Computed values

Mn1 Ta2 [I4/mcm] / r²SCAN / volume per atom 16.1 Å³/atom